Computed values

Task: estimate the SevenNet-l3i5 (machine-learned potential) result for Li2CdPbO4 (Imma) (Imma order with 46% unlike pairs).
Answer: enthalpy of formation -1.30 eV per atom

Q: What does DFT-r2SCAN give for Pb2MgHgS4 (Pmm2)?
A: The enthalpy of formation is -0.71 eV per atom.

Task: estimate the r2SCAN+SOC result for Zn6Te5Se (C2/m, #12).
Answer: enthalpy of formation -0.27 eV per atom

In the lab, CBrN (Pmmn) shows a formation enthalpy of 33.58 kcal/mol (298 K).
Task: estimate the PET-MAD-S 1.6+D3(BJ) (machine-learned potential) result for CBrN (Imm2).
Answer: enthalpy of formation 0.38 eV per atom